1. Ti6AgIn [Pm-3]: SevenNet-l3i5 (machine-learned potential) formation energy per atom -0.09 eV atom⁻¹
2. ZnHfN<sub>2</sub> (zinc hafnium nitride) [R-3m, No. 166]: HSE06 formation energy per atom -1.05 eV atom⁻¹